Ge4 Sn1 Te5 in #8 by PET-OMat-S (machine-learned potential) -> lowest zone-center optical phonon frequency (negative if imaginary) 38.17 cm-1
Al4 Ir1 Ni2 Rh1 in #123 by PBEsol -> lowest zone-center optical phonon frequency (negative if imaginary) 85.81 cm-1